First-principles data

Compound	System	Functional	Remark	Result
a 3-layer stack of BN in Ab Bc Ab stacking	sites lettered from the bottom, anions in capitals	LDA	not checked against measurements	interlayer distance between the facing atomic planes of layers 1 and 2 from the bottom 3.226 Å; interlayer distance between the facing atomic planes of layers 2 and 3 from the bottom 3.226 Å
5-layer stack of WS2 in AbA BcB CbC BcB CaC stacking	stacking written from the bottom layer up, anion sites capitalized	rev-vdW-DF2	not checked against measurements	interlayer distance between the facing atomic planes of layers 1 and 2 from the bottom 3.051 Å; interlayer distance between the facing atomic planes of layers 2 and 3 from the bottom 3.055 Å; interlayer distance between the facing atomic planes of layers 3 and 4 from the bottom 3.056 Å; interlayer distance between the facing atomic planes of layers 4 and 5 from the bottom 3.051 Å
a 5-layer stack of WSe2 in AbA BcB CaC BcB CbC stacking	sites lettered from the bottom, anions in capitals	LDA	not checked against measurements	interlayer distance between the facing atomic planes of layers 1 and 2 from the bottom 3.080 Å; interlayer distance between the facing atomic planes of layers 2 and 3 from the bottom 3.087 Å; interlayer distance between the facing atomic planes of layers 3 and 4 from the bottom 3.089 Å; interlayer distance between the facing atomic planes of layers 4 and 5 from the bottom 3.065 Å